First-principles data

Pt1 Si3 Sr1 (#107) / PBEsol with the coupling to phonons / linear specific heat coefficient: 5.28 mJ/(mol K²)
ThHSe (P4/nmm) / r2SCAN+rVV10 / computed energy band gap: 0.0 eV
Cr3Si-type triniobium aluminide / r2SCAN / net magnetization: 0.0 Bohr magnetons per atom
CsAu3 (P6/mmm), element: Au / r2SCAN / mean Au 4f7/2 core-level shift due to screening: 0.31 eV
Y2HS2 (P4/nmm) / r2SCAN+rVV10 / lowest plasma energy Ep over electric-field directions: 0.53 eV / solar absorption efficiency of a flat surface: 63 % / Q_LSP (−ε′/ε″) at 633 nm: 0.00 / 633 nm reflectivity: 23 %
ScZrTc4 (P63mc) / r2SCAN with the coupling to phonons / electronic specific heat coefficient γ calculated with r2SCAN: 28.34 mJ/(mol K²)
Co1 H6 In1 Na2 (#225) / r2SCAN / volume: 10 Å^3/atom
YNiBN (P4/nmm) / r2SCAN, from the optical spectrum / plasma frequency ωp of the free electrons: 4.39 eV